DFT results

compound  space group  system  functional  remark  result
FeAl6  Cmcm  Zr substituting for Al (site 2 of 3), 1 in 24  r2SCAN+rVV10  -  substitution energy -0.3 eV
tetragonal TaWMo2  P4/mmm, no. 123  (110)-oriented surface, 6.7 Å film  r2SCAN+SOC  -  work function 4.8 eV
BaCuCrAs2  I-4m2  (100) surface, 6.1 Å film  PBEsol  -  mean distance to the nearest neighbour 2.544 Å; distance between the film's outermost nuclei 4.224 Å; shortest distance between two atoms 2.307 Å
monoclinic TiNi2ZnAl4  C2/m, no. 12  -  r²SCAN  -  density of states within about 0.4 eV of the Fermi level 0.404 states/eV per atom
Pb4SnS2Se3  Cm  -  PBEsol  doubtful: the gap is so narrow that the bands may be crossed or inverted  theoretical smallest direct gap 0.064 eV
IrPd3As8  R-3  -  HISS  -  density of states within about 0.4 eV of the Fermi level 0.262 states/eV per atom
MnCoSn4  I422  (100) surface, 9.6 Å film  HSE06  -  magnetic moment 0.9 μB/atom
MnAu4Ag  P4/mmm  Mo substituting for Mn, 1 in 4  PBEsol+DMFT  not the ground state  largest lasting moment of a d shell in the paramagnet 3.982 μB; largest instantaneous moment of a d shell 4.059 μB
hexagonal Mg3Pd2AuGa3  P-62m, no. 189  neutral Au-on-Ga antisite defect (Au_Ga), 27-atom cell  PBEsol  -  density of states within about 0.4 eV of the Fermi level 0.333 states/eV per atom
Zr5Al2Sb  Fmmm  neutral Al vacancy, 32-atom cell  LDA  doubtful: the average over energy may be far from the value at the Fermi level itself, and can even change the other way  density of states within about 0.4 eV of the Fermi level 1.104 states/eV per atom
monoclinic Ge2STe  P21/m, no. 11  (110)-oriented surface, 16.4 Å film  SCAN+rVV10  doubtful: it includes the strain energy of another functional's geometry  surface energy 0.4 J/m2
Ba2NiCu  R3m  -  LDA  doubtful: it includes the strain energy of another functional's geometry  formation energy 0.1 eV/atom